Crystal  Symmetry  Functional  Remark  Magnetic moment per atom [μ_B/atom]
TiCo₇  P-6m2  DFT-r2SCAN  -  1.23
Ti₆AuSb  Pm-3  DFT-r2SCAN  the magnetic order is undecided  0.00
Fe₅Cr(PO₄)₆  R3  r2SCAN+U  -  0.06
Be3(PO4)2·2H2O  C2/c  r2SCAN+rVV10  -  0.00